According to GGA-PBE, the (010) face of orthorhombic GeO4Zr [#65] (t_film = 16.9 Å) has an electron affinity χ of 6.15 eV.

At the SevenNet-0+D3(BJ) (machine-learned potential) level, the (11-20) face of O3-NaO2Rh [#166] (t_film = 4.7 Å) shows a γ_surf of 1.59 J m-2.

According to optB88-vdW, a gold-on-zinc substitution (AuZn) in rhombohedral Mg4O5Zn [#166] (1 out of 4) (remark: doubtful: it includes the strain energy of another functional's geometry) has a substitution energy E_sub of 5.12 eV.

At the GGA-PBEsol level, the (001) face of orthorhombic KNaTe [#62] (t_film = 4.7 Å) (remark: doubtful: it includes the strain energy of another functional's geometry) shows a γ_surf of 0.23 J m-2.